* Ga2InPAs2 (Imm2, #44), biaxially strained by -1% in the (001) plane: LDA hole mass (harmonic mean over directions) 0.068 m_e, energy relative to the unstrained cell 1.620 meV/atom, mean in-plane stress, positive in tension -1.131 GPa
* GaSBr (Pmmn, #59): revPBE+D3 (remark: doubtful) hole mass (harmonic mean over directions) 0.701 m_e
* ordered In0.2Ga0.8P (R3m, #160), external pressure of 1 GPa: GGA-PBE hole mass (harmonic mean over directions) 0.230 m_e
* Cd6S3Se2Te (Cm, #8), -0.5% axial strain in the [100] direction: LDA (remark: doubtful: the gap is so narrow that the bands may be inverted) hole mass (harmonic mean over directions) 0.158 m_e
* ZnSiN2 (R3m): PBE+D3(BJ) hole mass (harmonic mean over directions) 0.646 m_e, shear modulus (Hill average) 93.26 GPa, Young's modulus (Hill average) 237.9 GPa, elastic constant C11 322.8 GPa, elastic constant C12 108.8 GPa
* ordered PbTi0.5Hf0.5O3 (Amm2, #38): optB86b-vdW hole mass (harmonic mean over directions) 0.566 m_e
* In2AgLiS4 (I-4, #82): r2SCAN+D3(BJ) hole mass (harmonic mean over directions) 0.558 m_e
* ordered Mg0.5Zn0.5Se (P3m1, #156): optB88-vdW hole mass (harmonic mean over directions) 0.451 m_e
* PbAg2O2 (C2/c, #15): SCAN (remark: doubtful) hole mass (harmonic mean over directions) 0.999 m_e
* AlGa2BAs4 (Cm, #8): LAK hole mass (harmonic mean over directions) 0.198 m_e
* Zr3SiO8 (Pmmm), on the lattice of Zr3TiO8: r²SCAN hole mass (harmonic mean over directions) 0.987 m_e
* WSnO5 (Pmn2_1, #31), -3.6% axial strain in the [001] direction: GGA-PBEsol hole mass (harmonic mean over directions) 2.584 m_e, uniaxial stress, positive in tension -6.450 GPa
* InZn2LiSe4 (I-42m, #121): GGA-PBE hole mass (harmonic mean over directions) 0.331 m_e
* HgBaF4 (R-3m, #166): GGA-PBEsol (remark: doubtful) hole mass (harmonic mean over directions) 2.430 m_e
* AuNaC2N2 (R-3, #148): r2SCAN+rVV10 (remark: doubtful) hole mass (harmonic mean over directions) 0.359 m_e
* Ga4TeSe2S (P3m1): LDA (remark: doubtful: the gap is so narrow that the bands may be inverted) hole mass (harmonic mean over directions) 0.252 m_e
* Al2TeSe (P-6m2), +4.5% shear strain between [11-20] and [0001]: PBE+D3(BJ) hole mass (harmonic mean over directions) 0.325 m_e, energy relative to the unstrained cell 1.451 meV/atom, shear stress 0.335 GPa
* LiSbSe2 (R-3m): PBE+D3 hole mass (harmonic mean over directions) 0.693 m_e, shear modulus (Hill average) 27.46 GPa, Young's modulus (Hill average) 67.98 GPa, elastic constant C11 90.00 GPa, elastic constant C12 25.80 GPa
* ordered Ba0.5Ca0.5ZrO3 (I-42m, #121), in the SrCaZr2O6 lattice: MS2 hole mass (harmonic mean over directions) 1.304 m_e
* ordered W0.5Mo0.5Te2 (P-6m2, #187): GLLB-SC hole mass (harmonic mean over directions) 0.525 m_e
* NbLaPb2O6 (C2/m, #12): GGA-PBE (remark: doubtful) hole mass (harmonic mean over directions) 0.879 m_e
* Bi3AsO7 (P-1, #2), (001) biaxial strain, ε_∥ = +1%, ε_⊥ = 0: LDA hole mass (harmonic mean over directions) 1.954 m_e
* Al4Cu3LiO8 (C2, #5), biaxially strained by -1.5% in the (010) plane: GGA-PBE (remark: doubtful) hole mass (harmonic mean over directions) 5.463 m_e
* InAlGa2O6 (R3), +2% uniaxial strain along [1-100]: GGA-PBE (remark: doubtful) hole mass (harmonic mean over directions) 2.190 m_e